Calculated properties

SevenNet-0 (machine-learned potential) run on monoclinic PtZrTa₂Se₈ (C2, monoclinic) (remark: doubtful: it includes the strain energy of another functional's geometry) finished: TaPtSe₄–TaZrSe₄ mixing energy (C2/c endmembers as reference) = 22.93 meV atom⁻¹